1. intermediate of the gas-phase ligand exchange Ti(CH3)2Cp2 + AlCl3 → Ti(CH3)2CpCl + AlCpCl2, singlet state, old and new bonds both present: ωB97X-D3(BJ) Ti-C distance (bond that the reaction breaks) 2.46 Å, Ti-C Mayer bond order (bond that the reaction breaks) 0.56, Al-Cl distance (bond that the reaction breaks) 2.20 Å, Al-Cl Mayer bond order (bond that the reaction breaks) 0.80, Ti-Cl distance (bond that the reaction forms) 2.53 Å, Ti-Cl Mayer bond order (bond that the reaction forms) 0.54